DFT results

Crystal & Theory & Remark & Energy change on adsorbing an isolated atom on the surface (negative if bound) [eV] \\
\hline
a single Ru adatom on Cu(111) with a quarter monolayer of N & r2SCAN+rVV10 & this method missed its lab check on metal adatoms; the adatom is metastable, as it's lower once it enters or rearranges the surface; the added element's arrangement is assumed & -6.946 \\